{"formula": "antiperovskite Sr₃SnO", "case": "uniaxial strain ε = -1% along [110]", "xc": "PBE+D3(BJ)", "computed electronic band gap [eV]": 0.00}
{"formula": "Ca4NSbBr2", "sg": "I-4m2", "case": "at 3 GPa", "xc": "PBE0@PBE", "computed electronic band gap [eV]": 2.86}